First-principles data

crystal & symmetry & system & functional & atomic volume [A^3/atom] \\
\hline
Fe$_2$Pd$_4$CuPt & No. 65 & under 12 GPa pressure & EAM (force field) & 13 \\